Calculated properties

When a sheet of In2SeS (R3m) (4 layers) is calculated with HSE06@PBE (remark: doubtful), the ionization potential is 6.31 eV.
When the (11-20) surface of In5N2P3 (R3m) (5.8 Å film) is calculated with r2SCAN, the ionization potential is 5.17 eV.
When a (11-20)-oriented surface of HgCdSeTe (P3m1) (film thickness 4.5 Å) is calculated with r2SCAN, the ionization potential is 5.74 eV.
We ran r2SCAN on a freestanding sheet of Hf3S4Se2 (remark: doubtful) and found that its ionization potential is 6.24 eV.